DFT results

HSE06 ΔSCF on r2SCAN+rVV10 geometries gives a C atom (in a molecule with no bond to the surface; bonded to 3 H and O) of intact adsorbed Hf(MeCp)2Me(OMe) on amorphous SiO₂ with 4.1 Si-CH₃ groups/nm² (coverage 0.69 per nm²) (remark: its lab check passed, but had no case like this; one small patch, and a learned potential made the glass) a BE(C 1s) relative to E_vac of the surface prior to adsorption (single-line experimental calibration) of 290.90 eV.
HSE06 on r2SCAN geometries predicts that a Ga atom (bonded to 4 O at 1.84 to 1.85 Å) in amorphous InGaZnO4 (defect-free, quenched sample 2) (remark: such values missed their lab check; a learned potential made the glass) has a gallium-71 quadrupolar coupling C_Q of 11.6 MHz.
rev-vdW-DF2//r2SCAN+rVV10 predicts that ZrCp(NMe2)3 adsorbed on AlN(0001), with NH2 on three in four of the top Al atoms and NH3 on the rest (coverage 1.00 per nm², intact) (remark: not checked against measurements; the slab has an unscreened polarization field) has a ΔE_ads (negative means binding) of -0.69 eV.
r2SCAN+rVV10 gives the reaction SiH2(g) + NH2* → NH(SiH3)* (insertion in a surface bond) at a surface Ga atom on GaN(0001) with co-adsorbed H on surrounding sites (H on three top atoms in four, a neighbouring Ga bears H, 1.05 nm² cell) (remark: not checked against measurements; a higher saddle may lie on the way; the surface rearranged as it relaxed) an activation barrier from the adsorbed state of 3.28 eV and an Ea,rev of 2.65 eV.